DFT results

revPBE+D3(BJ) gives fluorine on the oxygen site (site 4 of 6) in AlGaMg3O6 (R3m) (substituted fraction x = 1/24) (remark: doubtful: it includes the strain energy of another functional's geometry) a substitution energy E_sub of 2.08 eV.

PBE+D3 predicts that silicon on the antimony site in pyrargyrite silver thioantimonite (R3c) (substituted fraction x = 1/4) (remark: doubtful: it includes the strain energy of another functional's geometry) has a substitution energy E_sub of 0.28 eV.